Simulation summary

ωB97X-D3(BJ) predicts that gaseous Te(SiMe3)2⁻ (doublet, anion of: bis(trimethylsilyl)tellurium) (remark: the ion is at best metastable) has a shortest centre–ligand Te–Si bond distance of 2.423 Å, a maximum centre-to-ligand Te–Si distance of 3.161 Å and an angle between two Te–Si bonds of 83 °.